DFT results

CrPd2 in Immm
functional: r2SCAN + SOC
magnetic anisotropy energy density: 1.36 MJ/m³
magnetocrystalline energy: 0.38 meV per magnetic atom

Co₂LaBC in Cmcm, no. 63
functional: r2SCAN + SOC
magnetic anisotropy energy density: 0.12 MJ/m³
magnetocrystalline energy: 0.025 meV per magnetic atom

Sn₂FeMg in Cmcm, no. 63
functional: r2SCAN + SOC
magnetic anisotropy energy density: 0.12 MJ/m³
magnetocrystalline energy: 0.058 meV per magnetic atom

Fe₇Ge in I4/mmm, no. 139
functional: r2SCAN + SOC
magnetic anisotropy energy density: -0.82 MJ/m³
magnetocrystalline energy: -0.071 meV per magnetic atom

Fe₃Mo in P4/mmm, no. 123
functional: r2SCAN + SOC
magnetic anisotropy energy density: -0.73 MJ/m³
magnetocrystalline energy: -0.077 meV per magnetic atom

AuNiFe₂ in P4/mmm, no. 123
functional: r2SCAN + SOC
magnetic anisotropy energy density: 2.64 MJ/m³
magnetocrystalline energy: 0.29 meV per magnetic atom
μ₀H_a: 4.3 T
dimensionless magnetic hardness (κ): 1.19
theoretical (BH)_max: 465 kJ/m³

Fe₅Mn in Cm, no. 8
functional: r2SCAN + SOC
magnetic anisotropy energy density: 0.095 MJ/m³
magnetocrystalline energy: 0.0074 meV per magnetic atom
μ₀H_a: 0.088 T
dimensionless magnetic hardness (κ): 0.13
theoretical (BH)_max: 183 kJ/m³

CuFeV in Cmcm, no. 63
functional: r2SCAN + SOC
magnetic anisotropy energy density: 0.034 MJ/m³
magnetocrystalline energy: 0.0040 meV per magnetic atom

RuCd₂Ag₃O₆ in C2/m, no. 12
functional: r2SCAN + SOC
magnetic anisotropy energy density: 0.028 MJ/m³
magnetocrystalline energy: 0.031 meV per magnetic atom

CrBi₂Se₄Cl in C2/m, no. 12
functional: r2SCAN + SOC
magnetic anisotropy energy density: 0.18 MJ/m³
magnetocrystalline energy: 0.22 meV per magnetic atom

FeCo4 in I4/m
functional: r2SCAN + SOC
magnetic anisotropy energy density: 0.24 MJ/m³
magnetocrystalline energy: 0.017 meV per magnetic atom
μ₀H_a: 0.28 T

Ga₂Ni₉As in P4/mmm, no. 123
functional: r2SCAN + SOC
magnetic anisotropy energy density: 0.082 MJ/m³
magnetocrystalline energy: 0.0085 meV per magnetic atom

Al₅Cr in R-3c, no. 167
functional: r2SCAN + SOC
magnetic anisotropy energy density: -0.013 MJ/m³
magnetocrystalline energy: -0.0074 meV per magnetic atom

SrMnNiP2 in I-4m2
functional: r2SCAN + SOC
magnetic anisotropy energy density: 0.35 MJ/m³
magnetocrystalline energy: 0.20 meV per magnetic atom
μ₀H_a: 2.3 T
dimensionless magnetic hardness (κ): 1.71
theoretical (BH)_max: 30 kJ/m³

Co7Ga3 in C2/m
functional: r2SCAN + SOC
magnetic anisotropy energy density: 0.016 MJ/m³
magnetocrystalline energy: 0.0017 meV per magnetic atom

V4FePt5 in P4/mmm
functional: r2SCAN + SOC
magnetic anisotropy energy density: 0.22 MJ/m³
magnetocrystalline energy: 0.19 meV per magnetic atom

Ag₂Ni₁₅La₂ in R-3m, no. 166
functional: r2SCAN + SOC
magnetic anisotropy energy density: 1.52 MJ/m³
magnetocrystalline energy: 0.16 meV per magnetic atom
μ₀H_a: 12 T
dimensionless magnetic hardness (κ): 4.49
theoretical (BH)_max: 19 kJ/m³

MnCrAs in P-62m, no. 189
functional: r2SCAN + SOC
magnetic anisotropy energy density: 0.017 MJ/m³
magnetocrystalline energy: 0.0026 meV per magnetic atom

VCoNaSe₃ in P2₁/m, no. 11
functional: r2SCAN + SOC
magnetic anisotropy energy density: 1.57 MJ/m³
magnetocrystalline energy: 0.60 meV per magnetic atom

Co₃Y₄C₅ in C2/m, no. 12
functional: r2SCAN + SOC
magnetic anisotropy energy density: 0.13 MJ/m³
magnetocrystalline energy: 0.15 meV per magnetic atom

FeNi12Sb3 in P4/mmm
functional: r2SCAN + SOC
magnetic anisotropy energy density: -0.59 MJ/m³
magnetocrystalline energy: -0.12 meV per magnetic atom

IrCoMnTa in Pmmm, no. 47
functional: r2SCAN + SOC
magnetic anisotropy energy density: 9.83 MJ/m³
magnetocrystalline energy: 1.8 meV per magnetic atom
μ₀H_a: 21 T
dimensionless magnetic hardness (κ): 3.04
theoretical (BH)_max: 266 kJ/m³

ScMnNaF₆ in P4₂nm, no. 102
functional: r2SCAN + SOC
magnetic anisotropy energy density: -0.0086 MJ/m³
magnetocrystalline energy: -0.0065 meV per magnetic atom

RuCo₂YC in P4/mmm, no. 123
functional: r2SCAN + SOC
magnetic anisotropy energy density: -0.87 MJ/m³
magnetocrystalline energy: -0.17 meV per magnetic atom